Simulation summary

| Compound | Space group | Method | Electronic density of states near the Fermi level (within about 0.2 eV) [states/eV per atom] |
|---|---|---|---|
| NbV2Sb | Cmcm | LDA | 0.889 |